First-principles data

r2SCAN run on Y8RuPd2 (C2/m) finished: electrons per atom (filled shells, Y 4d) = 2.0, band centre from the Fermi level (filled shells, Y 4d) = -1.41 eV, electrons per atom (filled shells, Ru 4d) = 7.5, band centre from the Fermi level (filled shells, Ru 4d) = -1.87 eV, electrons per atom (filled shells, Pd 4d) = 9.2, band centre from the Fermi level (filled shells, Pd 4d) = -3.38 eV
r2SCAN run on Ca4PdAg (P4/mcc, #124) finished: reflectance (450 nm) = 54 %, reflectance (550 nm) = 71 %, reflectance (633 nm) = 76 %, reflectance (650 nm) = 77 %
r2SCAN run on AgPuMo2O8 (I-4, #82) finished: sizes of spin moments (with spin-orbit coupling, Pu) = 4.24 μB, net spin moment (with spin-orbit coupling) = 4.87 μB per formula unit
r2SCAN shifted to the HSE06 gap + spin-orbit coupling run on Fr3Mg2F7 (I4/mmm, #139) finished: refractive index at long wavelengths = 1.59, electronic permittivity = 2.54, refractive index at 589 nm = 1.61, birefringence at long wavelengths = 0.001, birefringence at 589 nm = 0.001, Abbe number = 74
r2SCAN+rVV10 run on C4H12N2NiO6S2 (P21/c) finished: electrons per atom (filled shells, N 2p) = 4.1, band centre from the valence band top (filled shells, N 2p) = -5.65 eV, electrons per atom (filled shells, H 1s) = 0.6, band centre from the valence band top (filled shells, H 1s) = -6.21 eV, electrons per atom (filled shells, Ni 3d) = 8.3, band centre from the valence band top (filled shells, Ni 3d) = -1.58 eV
r2SCAN+rVV10 run on Ba2PtGe (R3m) finished: interband ε2 (0.5 eV) = 34, interband ε2 (0.75 eV) = 22, interband ε2 (1 eV) = 27, interband ε2 (1.25 eV) = 25, interband ε2 (1.5 eV) = 18, interband ε2 (2 eV) = 6.7
r2SCAN+U run on UNb2O7 (Cmcm, #63) finished: elastic constant (C44) = 30.4 GPa, elastic constant (C55) = 60.3 GPa, elastic constant (C66) = 43.7 GPa
r2SCAN run on SrZnZr2N4 (Cmcm, #63) finished: hole mass (along a) = 1.0 m_e, hole mass (along c) = 1.2 m_e, hole mass (along b) = 3.4 m_e
r2SCAN run on LiVSeS (P-3m1, #164) finished: net moment = 0.00 μB per atom
r2SCAN run on BaY(BO3)2 (C2/c, #15) finished: computed band gap = 0.00 eV
r2SCAN run on ordered SrIn0.25Ga0.75 (Pmm2, #25) finished: unscreened plasma energy of free electrons = 2.78 eV, least unscreened plasma energy over polarisations = 1.25 eV, lowest plasmon = 10.43 eV, plasmonic quality −ε1/ε2 at 633 nm = 0.10, sunlight absorbed by an opaque piece = 51 %, daylight through a 10 nm film = 39 %
r2SCAN run on Zr4CN (I4_1md, #109) finished: bulk modulus = 171 GPa
r2SCAN run on Pd14CuBi (Amm2, #38) finished: volume = 15.3 Å³ per atom
r2SCAN run on Pu2TcIn (P4/mmm, #123) finished: permittivity at 633 nm (ε1) = -6.6, permittivity at 633 nm (ε2) = 25
r2SCAN run on Hf4NiIr3 (I4/mmm, #139) finished: mean Bader basin volume (Hf) = 12.8 Å³, mean Bader basin volume (Ni) = 15.3 Å³, mean Bader basin volume (Ir) = 23.8 Å³
r2SCAN+rVV10 run on CePuH2I4 (P-6m2, #187) finished: hole mass (in the ab plane) = 48 m_e
r2SCAN run on Ba2Mg (P4/mmm, #123) finished: hydrostatic bulk modulus = 11.8 GPa
r2SCAN run on Ca8ZnGa2 (C2/m) finished: width of hyperbolic range = 0.00 eV, mean interband ε2 from 800 to 2500 nm = 35
r2SCAN run on Gd5Sn3O (I4/mcm, #140) finished: plasma frequency = 1.74 eV, rms Fermi velocity = 3.11 ×10⁵ m/s, resistivity times mean free path = 53.7 ×10⁻¹⁶ Ω m², lowest plasma frequency = 1.05 eV, highest plasma frequency = 2.00 eV, resistivity times mean free path along best axis = 41.5 ×10⁻¹⁶ Ω m²
r2SCAN run on MgPtZn4 (F-43m, #216) finished: plasma frequency = 2.11 eV, rms Fermi velocity = 5.11 ×10⁵ m/s, resistivity times mean free path = 62.9 ×10⁻¹⁶ Ω m²
r2SCAN run on Ba4Ag3Al (Pmm2, #25) finished: mean Bader charge (Ba) = 1.08 e, mean Bader charge (Ag) = -1.18 e, mean Bader charge (Al) = -0.77 e
r2SCAN run on Lu2Co2Pb (Cmmm, #65) finished: resistivity times mean free path along worst axis = 80.7 ×10⁻¹⁶ Ω m²
r2SCAN run on HfNb2Mn (Immm) finished: interband ε2 (3 eV) = 23, interband ε2 (5 eV) = 12
r2SCAN run on Na2ZnRh2O6 (C2/m, #12) finished: site moments (Zn) = 0.04 μB, site moments (Rh) = 0.51 μB